Simulation summary

Calculations on Li₄SrN₂ (I4₁/amd, no. 141) with r²SCAN yield a formation energy of -0.53 eV per atom. With r2SCAN+U, we obtain for Li₂FeIO₆ (R3̄, no. 148) a magnetic moment of 0.00 μB per atom. With PET-OMAD, Reuss's bound at 300 K, on a structure that the potential relaxed and DFT didn't, we obtain for LiMg (Pm3̄m, no. 221) a Reuss bulk modulus at 300 K by a learned potential of 22.4 GPa. With r2SCAN+rVV10, we obtain for BaHfS3 (Pnma) a volume of 24.4 Å³ per atom. With r²SCAN, we obtain for MgZnGa (Pnma) a formation energy of -0.13 eV per atom. With r2SCAN+rVV10, we obtain for KLaRhH₆ (Pmmm, no. 47) a magnetic moment of 0.00 μB per atom. With r²SCAN, we obtain for CaHf(BO3)2 (R-3) an electronic permittivity of 3.20, a lowest optical vibration at Γ of 154 cm⁻¹ and a highest vibration at Γ, with the longitudinal shift of 1398 cm⁻¹. With r²SCAN, we obtain for Ti₆BeTe₂ (P6̄2m, no. 189) a formation energy of -0.46 eV per atom. With r2SCAN+rVV10, we obtain for Ca2Pb (Pnma) a computed band gap of 0.22 eV. Experimentally, it has a band gap of 0.46 eV (PbCl2 type). Calculations on MgBe₂Br₆ (C2/m, no. 12) with r²SCAN yield an electronic permittivity of 3.39. Calculations on MgZrGa₂ (P4/mmm, no. 123) with r²SCAN yield a magnetic moment of 0.00 μB per atom. Calculations on Li2MnWO6 (R3) with r²SCAN yield a volume of 10.1 Å³ per atom. With PBEsol, from the optical spectrum, we obtain for Ca₂Pd (I4/mmm, no. 139) (wavelength: 633, thickness: 10) a plasma energy of the free electrons of 4.03 eV. Calculations on Ba₂PbBi₂ (Immm, no. 71) with PBEsol, quasi-harmonic to first order yield a mean linear thermal expansion at 300 K by PBEsol of 17.0 10⁻⁶/K, a mean linear thermal expansion from 300 to 1000 K by PBEsol of 17.2 10⁻⁶/K, a mean Grüneisen parameter at 300 K by PBEsol of 1.58 and a thermal pressure coefficient at 300 K by PBEsol of 1.75 MPa/K. With r2SCAN, for the best-conducting or the mean polarisation, we obtain for MgPt2Ga2Ge (P-4m2) an energy of the lowest plasmon for the best-conducting or the mean polarisation of 16.21 eV. Calculations on LaTiO3F (Cmc21) with HSE yield a computed band gap of 4.71 eV.